Computed values

an optimally tuned hybrid (PBE-based) gives V$_2$CaCs$_6$O$_8$Te in P$\bar{3}$m1, No. 164 a tuned fraction of short-range exact exchange of 44.8 % and a Wannier function spread (tuning orbital) of 3.91 Å².

an optimally tuned hybrid (PBE-based) gives CdF$_2$ in P4$_2$/mnm, No. 136 a tuned fraction of short-range exact exchange of 40.6 % and a Wannier function spread (tuning orbital) of 0.60 Å².

an optimally tuned hybrid (PBE-based) predicts that Ta$_3$NbO$_{20}$As$_4$ in P2$_1$, No. 4 has a tuned fraction of short-range exact exchange of 29.6 % and a Wannier function spread (tuning orbital) of 0.93 Å².

an optimally tuned hybrid (PBE-based) gives GaTeI in Pnma, No. 62 a tuned fraction of short-range exact exchange of 43.8 % and a Wannier function spread (tuning orbital) of 2.45 Å².

an optimally tuned hybrid (PBE-based) gives PbSi$_{31}$ in I$\bar{4}$3m, No. 217 a tuned fraction of short-range exact exchange of 20.5 % and a Wannier function spread (tuning orbital) of 1.89 Å².

an optimally tuned hybrid (PBE-based) predicts that BeZnCd$_2$S$_4$ in I$\bar{4}$, No. 82 has a tuned fraction of short-range exact exchange of 30.9 % and a Wannier function spread (tuning orbital) of 2.77 Å².

an optimally tuned hybrid (PBE-based) gives W$_{18}$CS$_{35}$ in P3m1, No. 156 a tuned fraction of short-range exact exchange of 7.1 % and a Wannier function spread (tuning orbital) of 4.42 Å².

an optimally tuned hybrid (PBE-based) gives chalcopyrite CuAlS2 in I-42d a tuned fraction of short-range exact exchange of 25.9 % and a Wannier function spread (tuning orbital) of 3.14 Å².

an optimally tuned hybrid (PBE-based) gives Al$_4$Ca$_{15}$Sb$_6$Te$_{12}$ in C2/m, No. 12 a tuned fraction of short-range exact exchange of 32.4 % and a Wannier function spread (tuning orbital) of 4.07 Å².

an optimally tuned hybrid (PBE-based) predicts that InLa$_3$O$_6$ in Cmc2$_1$, No. 36 has a tuned fraction of short-range exact exchange of 23.5 % and a Wannier function spread (tuning orbital) of 1.70 Å².

an optimally tuned hybrid (PBE-based) gives Al$_6$ZnOs$_4$Si in P2$_1$, No. 4 a tuned fraction of short-range exact exchange of 6.8 % and a Wannier function spread (tuning orbital) of 2.58 Å².

an optimally tuned hybrid (PBE-based) predicts that AlSiTe in R$\bar{3}$m, No. 166 has a tuned fraction of short-range exact exchange of 21.0 % and a Wannier function spread (tuning orbital) of 2.34 Å².

an optimally tuned hybrid (PBE-based) predicts that Mg$_2$OSe in Pmmn, No. 59 has a tuned fraction of short-range exact exchange of 36.9 % and a Wannier function spread (tuning orbital) of 2.23 Å².

an optimally tuned hybrid (PBE-based) predicts that Mg$_2$Cu$_3$SbO$_6$ in C2/m, No. 12 has a tuned fraction of short-range exact exchange of 26.6 % and a Wannier function spread (tuning orbital) of 1.06 Å².

an optimally tuned hybrid (PBE-based) predicts that TiCu$_2$Cs$_2$GeO$_6$ in P2/c, No. 13 has a tuned fraction of short-range exact exchange of 29.4 % and a Wannier function spread (tuning orbital) of 0.90 Å².

an optimally tuned hybrid (PBE-based) predicts that Mg$_2$As$_2$O$_7$ in C2/c, No. 15 has a tuned fraction of short-range exact exchange of 32.4 % and a Wannier function spread (tuning orbital) of 0.85 Å².

an optimally tuned hybrid (PBE-based) predicts that Ba$_8$Sb$_5$I in I$\bar{4}$, No. 82 has a tuned fraction of short-range exact exchange of 26.2 % and a Wannier function spread (tuning orbital) of 4.81 Å².

an optimally tuned hybrid (PBE-based) gives Al$_{10}$GaCu$_3$O$_{18}$ in C2/m, No. 12 a tuned fraction of short-range exact exchange of 26.7 % and a Wannier function spread (tuning orbital) of 0.70 Å².

an optimally tuned hybrid (PBE-based) gives Si$_{41}$C$_{39}$ in Cm, No. 8 a tuned fraction of short-range exact exchange of 24.2 % and a Wannier function spread (tuning orbital) of 2.05 Å².

an optimally tuned hybrid (PBE-based) gives GaHg$_2$AgS$_4$ in I$\bar{4}$2m, No. 121 a tuned fraction of short-range exact exchange of 25.0 % and a Wannier function spread (tuning orbital) of 2.30 Å².

an optimally tuned hybrid (PBE-based) gives chalcopyrite SnBeP$_2$ a tuned fraction of short-range exact exchange of 21.6 % and a Wannier function spread (tuning orbital) of 6.85 Å².

an optimally tuned hybrid (PBE-based) gives HfMgLi$_2$O$_4$ in P2/c, No. 13 a tuned fraction of short-range exact exchange of 30.9 % and a Wannier function spread (tuning orbital) of 0.97 Å².

an optimally tuned hybrid (PBE-based) predicts that monoclinic Cu$_2$GeS$_3$ has a tuned fraction of short-range exact exchange of 23.7 % and a Wannier function spread (tuning orbital) of 3.32 Å².

an optimally tuned hybrid (PBE-based) predicts that Li2InGaTe4 in I-4 has a tuned fraction of short-range exact exchange of 35.1 % and a Wannier function spread (tuning orbital) of 2.89 Å².

an optimally tuned hybrid (PBE-based) predicts that Al$_4$ZnMgO$_8$ in R3m, No. 160 has a tuned fraction of short-range exact exchange of 33.8 % and a Wannier function spread (tuning orbital) of 0.82 Å².

an optimally tuned hybrid (PBE-based) predicts that PtGe$_3$O$_8$ in P$\bar{4}$2$_1$m, No. 113 has a tuned fraction of short-range exact exchange of 24.1 % and a Wannier function spread (tuning orbital) of 0.80 Å².

an optimally tuned hybrid (PBE-based) predicts that Zn$_9$Ge$_8$Ta$_2$O$_{30}$ in R3, No. 146 has a tuned fraction of short-range exact exchange of 25.3 % and a Wannier function spread (tuning orbital) of 1.08 Å².

an optimally tuned hybrid (PBE-based) predicts that CuMgSiPN4 in I-4 has a tuned fraction of short-range exact exchange of 27.2 % and a Wannier function spread (tuning orbital) of 2.62 Å².

an optimally tuned hybrid (PBE-based) predicts that CdAs$_2$ in I4$_1$22, No. 98 has a tuned fraction of short-range exact exchange of 22.4 % and a Wannier function spread (tuning orbital) of 4.38 Å².

an optimally tuned hybrid (PBE-based) gives Li4CuGa2SbS8 in Pc a tuned fraction of short-range exact exchange of 34.5 % and a Wannier function spread (tuning orbital) of 1.82 Å².

an optimally tuned hybrid (PBE-based) gives InScMgSe$_4$ in Imma, No. 74 a tuned fraction of short-range exact exchange of 32.6 % and a Wannier function spread (tuning orbital) of 5.04 Å².

an optimally tuned hybrid (PBE-based) predicts that Pb2(PO4)I in P21/c has a tuned fraction of short-range exact exchange of 41.2 % and a Wannier function spread (tuning orbital) of 2.99 Å².